formula, space group, case, theory, remark, result
silanol-terminated α-quartz SiO₂(0001) slab (geminal SiOH: 9.7 nm⁻²), -, "N atom (in C12H33HfN4; bonded to 2 C and Hf; one of 3 alike) of reacted Hf(NEtMe)4 (turned into C12H33HfN4 (with H from the slab, on O)), surface coverage 0.70 nm⁻²", PBEsol ΔSCF on r2SCAN+rVV10 geometries, not checked against measurements; other products may be lower, ΔBE(N 1s) relative to N bonded to 2 C and 1 Hf in Hf(NEtMe)4(g) -0.14 eV
β-silicon nitride, No. 176, "P substitutional on Si (P(Si)), charge -1, atom: N with 2 Si at 1.74 Å and 1 P at 1.77 Å, 1.7 Å from the defect", PBEsol ΔSCF on r2SCAN geometries, such values missed their lab check, ΔE_B(N 1s) relative to the same site in the perfect lattice -0.52 eV; ΔE_B(N 1s) relative to the perfect-crystal N site average -0.43 eV